Simulation summary

Q: What does DFT (r2SCAN) give for TiO5Se (space group Pnma)?
A: The cell volume per atom is 14.9 A^3/atom.

Q: What does r2SCAN+rVV10 give for Ge3AsTe6 (space group P21/m)?
A: The cell volume per atom is 28.9 A^3/atom.